Compound	System	Method	Remark	Generalized stacking fault energy (enthalpy) relative to AbA BcB [meV per unit cell]	Distance from the top atomic plane of the lower layer to the bottom atomic plane of the upper layer [Å]	Potential step (top vacuum minus bottom vacuum) [mV]
bilayer of MoSSe (S-Mo-Se from the bottom) on MoSSe (Se-Mo-S from the bottom) with its upper layer shifted 1/6 of the cell's long diagonal from AbA AbA stacking	under a vertical pressure of 8 GPa, sites lettered from the bottom, anions in capitals, AbA BcB is at 1/3	r2SCAN+rVV10	not checked against measurements	194.88	2.871	-33.7